Calculated properties

α-cristobalite SiO2(101) with 4.9 NH2 per nm², reaction NH2* + aniline → NHPh* + NH3, 1.63 nm² cell, gas at 10 Pa by transition-state theory on HSE06-D3(BJ)//r²SCAN+rVV10 (remark: r2SCAN+rVV10 missed its lab check on sticking probabilities; the slab has a lower form; the surface is metastable, as it has a lower form) -> Arrhenius activation energy of the reaction from the adsorbed state (250 °C) 1.47 eV, log10 of the rate constant of the reaction from the adsorbed state in s⁻¹ (250 °C) -2.5, log10 of the reverse rate constant in s⁻¹ (250 °C) -2.3, log10 of the reaction probability per collision (250 °C) -13.0